## hcp Y
r²SCAN results
lowest optical phonon at the zone centre (negative if imaginary): 84.74 cm⁻¹

## CuIr2FeTi4 (R-3m, #166)
MACE-MPA-0 (machine-learned potential) results
lowest optical phonon at the zone centre (negative if imaginary): 36.21 cm⁻¹

## ScIn3O6 (R3, #146)
SevenNet-l3i5+D3(BJ) (machine-learned potential) results
lowest optical phonon at the zone centre (negative if imaginary): 129.1 cm⁻¹

## AlAs, -1% biaxial strain in the (001) plane
CHGNet 0.3.0 (machine-learned potential) results
lowest optical phonon at the zone centre (negative if imaginary): 151.2 cm⁻¹

## PbSnO3 (Amm2, #38), on the lattice of SnGeO3
MACE-MPA-0 (machine-learned potential) results
lowest optical phonon at the zone centre (negative if imaginary): 22.96 cm⁻¹

## B3PAsSb (Imm2, #44)
LDA results
lowest optical phonon at the zone centre (negative if imaginary): 139.0 cm⁻¹

## MoHfN2 (P-6m2, #187), at 6 GPa
GGA-PBEsol results
lowest optical phonon at the zone centre (negative if imaginary): 162.0 cm⁻¹

## WTiC (P3m1, #156)
r²SCAN results
lowest optical phonon at the zone centre (negative if imaginary): 179.7 cm⁻¹

## ordered Ta0.75Nb0.25C (Pmmm, #47)
PET-MAD-S 1.6 (machine-learned potential) results
lowest optical phonon at the zone centre (negative if imaginary): -30.28 cm⁻¹

## BiSbTe3 (R3m, #160)
PBE+D3(BJ) results
lowest optical phonon at the zone centre (negative if imaginary): 46.43 cm⁻¹

## Mo4Cr2NbHf (P4/mmm, #123)
SevenNet-0 (machine-learned potential) results
lowest optical phonon at the zone centre (negative if imaginary): 51.19 cm⁻¹

## Al2PSb (P3m1)
GGA-PBEsol results
lowest optical phonon at the zone centre (negative if imaginary): 63.93 cm⁻¹

## WSe2, 2D form
PET-MAD-S 1.6 (machine-learned potential) results
lowest optical phonon at the zone centre (negative if imaginary): 161.8 cm⁻¹

## TiBaTe2H2 (Pmm2, #25), +2.25% biaxial strain in the (100) plane, other dimensions held
SevenNet-0 (machine-learned potential) results
lowest optical phonon at the zone centre (negative if imaginary): -598.5 cm⁻¹

## ordered Si0.625Ge0.375 (P-43m, #215), -1.5% uniaxial strain along [110]
Tersoff (force field) results
lowest optical phonon at the zone centre (negative if imaginary): 176.1 cm⁻¹

## MoS2, 2D form, +1.6% uniaxial strain in its plane, at right angles to a shortest lattice vector
r²SCAN results
lowest optical phonon at the zone centre (negative if imaginary): 277.1 cm⁻¹

## GePb3 (P-4m2, #115)
PET-MAD-S 1.6 (machine-learned potential) results
lowest optical phonon at the zone centre (negative if imaginary): 25.02 cm⁻¹

## ErHf2Zr (Pmm2)
SevenNet-0 (machine-learned potential) results
lowest optical phonon at the zone centre (negative if imaginary): 35.99 cm⁻¹

## ordered Ta0.6Nb0.4C (C2/m, #12)
PET-OMat-S (machine-learned potential) results
lowest optical phonon at the zone centre (negative if imaginary): 104.0 cm⁻¹

## ordered InP0.5Sb0.5 (P-4m2, #115)
LDA results
lowest optical phonon at the zone centre (negative if imaginary): 48.83 cm⁻¹

## CrAgSe2 (R3m, #160), -0.5% biaxial strain in the (0001) plane
CHGNet 0.3.0 (machine-learned potential) results
lowest optical phonon at the zone centre (negative if imaginary): -27.44 cm⁻¹

## perovskite CdCsF3
r²SCAN results
lowest optical phonon at the zone centre (negative if imaginary): 82.06 cm⁻¹

## AgLi5Cl6 (P-3m1, #164)
PET-MAD-S 1.6 (machine-learned potential) results
lowest optical phonon at the zone centre (negative if imaginary): 44.19 cm⁻¹

## Na2MgSe2 (Ibam)
GGA-PBEsol results
lowest optical phonon at the zone centre (negative if imaginary): 31.21 cm⁻¹
mean electronic relative permittivity: 4.424
long-wavelength refractive index (mean over directions): 2.103